[rVV10] Mg2BrI3 [Pm], +1.5% uniaxial strain along [010]: volume = 33.3 Å^3/atom
[r2SCAN meta-GGA] Zr4CN3 [R-3m, #166]: volume = 12.3 Å^3/atom
[DFT (PBEsol)] Cr2MoVN4 [P3m1, #156], +2.4% biaxial strain in the (0001) plane, other dimensions held: electronic density of states near the Fermi level (within about 0.2 eV) = 0.577 states/eV per atom, strain energy per atom = 24.13 meV per atom, average in-plane stress (tensile positive) = 17.89 GPa
[HSE06 hybrid DFT] YWN3 [P21/m, #11]: calculated electronic band gap = 2.34 eV
[DFT (PBEsol)] CrWPt2 [C2/m]: volume = 14.3 Å^3/atom
[DFT (PBEsol)] Zr2NbIr2 [Immm]: formation enthalpy = -0.57 eV/atom
[HSE12s+SOC] Hf3Si2 [P4/mbm, #127], +1% biaxial strain in the (001) plane: electronic density of states near the Fermi level (within about 0.2 eV) = 0.545 states/eV per atom
[r2SCAN meta-GGA] Hg4SSeTe2 [P3m1, #156] (remark: without LO-TO splitting): highest-frequency Γ mode without LO–TO splitting = 241 cm⁻¹
[HSE06 hybrid DFT] gamma-Ge3N4: calculated electronic band gap = 3.44 eV
[WC] W2RuNi [P4/mmm, #123]: volume = 13.8 Å^3/atom
[r2SCAN meta-GGA] Cd2Mg2SeTe3 [R3m, #160]: hole conductivity effective mass (directional harmonic mean) = 0.358 m_e
[HSE06 hybrid DFT] Hg2GaAl [C2/m, #12] (remark: without LO-TO splitting): highest-frequency Γ mode without LO–TO splitting = 227 cm⁻¹
[SevenNet-l3i5+D3(BJ) (machine-learned potential)] K3RbBeSb2 [R3m, #160] (remark: without LO-TO splitting): highest-frequency Γ mode without LO–TO splitting = 668 cm⁻¹
[DFT (PBEsol)] Zr2PtPdGa2 [P-6m2, #187]: bulk modulus B_0 = 155 GPa
[rMS-RPBEl] Sc4Zr2In2ON [I4/mmm, #139]: formation enthalpy = -1.17 eV/atom
[r2SCAN+D3(BJ)] ScBr2Cl [P1, #1]: formation enthalpy = -2.29 eV/atom
[r2SCAN meta-GGA] Ti3MoCuNi [I4/mmm, #139], +2% biaxial strain in the (110) plane (remark: without LO-TO splitting): highest-frequency Γ mode without LO–TO splitting = 275 cm⁻¹
[r2SCAN+SOC] Ti2PtAl3 [Cmmm, #65]: volume = 15.3 Å^3/atom
[DFT (PBEsol)] Zn2Ga2O5 [R3m, #160]: Debye temperature from elastic constants = 444.2 K
[HSE06 hybrid DFT] Ta3Nb2Au [P4/mmm]: calculated electronic band gap = 0.00 eV
[r2SCAN meta-GGA] Ag3SbO4 [P-43n]: a-axis length = 6.271 Å, crystallographic density D_x = 6.861 g cm⁻³, average nearest-neighbor distance = 2.072 Å, minimum first-shell coordination distance d_min of Sb = 1.898 Å, maximum distance from Sb to its first-shell neighbors = 1.898 Å
[BEEF-vdW] Cs2AuCl [Cmcm, #63], +2.4% biaxial strain in the (001) plane (remark: doubtful: it relaxed to a cell whose proportions differ from the given one's by over 8%): strain energy per atom = 1.892 meV per atom, average in-plane stress (tensile positive) = 0.293 GPa
[r2SCAN meta-GGA] Sr6SbAs2Br3 [C2/m]: crystallographic density D_x = 4.152 g cm⁻³, average nearest-neighbor distance = 3.146 Å, a-axis length = 8.029 Å, lattice constant b = 13.91 Å, unit-cell parameter c = 7.890 Å, lattice angle β of the conventional cell = 109.8 degrees
[DFT (PBEsol)] CdHgSeTe [Pm], +1.6% uniaxial strain along [001] (remark: without LO-TO splitting): highest-frequency Γ mode without LO–TO splitting = 169 cm⁻¹
[TASK] Zn3SnSe4 [I-42m]: calculated smallest valence-to-conduction band gap at the same k-point = 2.475 eV
[SevenNet-l3i5 (machine-learned potential)] PtPb3SeTe3 [R3m, #160] (remark: doubtful: it relaxed to a cell whose proportions differ from the given one's by over 8%): volume = 29.7 Å^3/atom
[HSE06 hybrid DFT] CuAgB2S4 [I-4, #82], +2.4% biaxial strain in the (100) plane: lowest zone-centre optic mode frequency (negative when imaginary) = 65.43 cm⁻¹
[MACE-MPA-0 (machine-learned potential)] CsKPb2O3 [C2, #5]: polycrystalline shear modulus in the Voigt-Reuss-Hill approximation = 10.14 GPa, Hill Young's modulus E_H = 25.50 GPa, maximum zone-centre phonon frequency ω_max of the modelled cell = 555.3 cm⁻¹, ΔH_mix relative to K2Pb2O3 (I213) and Cs2Pb2O3 (I213) = 7.623 meV per atom, Poisson's ratio (Hill) = 0.258, aggregate compressional wave velocity V_P = 2.326 km/s
[r2SCAN+rVV10] MgCu2HfTe4 [I-42m] (remark: doubtful): hole conductivity effective mass (directional harmonic mean) = 0.946 m_e
[SG4] Sc2InAlN4 [P2/m, #10]: Debye temperature from elastic constants = 728.0 K
[vdW-DF3-opt1] NaLiAg2HfS4 [P-42m, #111]: Debye temperature from elastic constants = 166.0 K
[DD-RSH-CAM] In2Ga4NP4As [P1], -0.5% biaxial strain in the (100) plane: calculated electronic band gap = 1.04 eV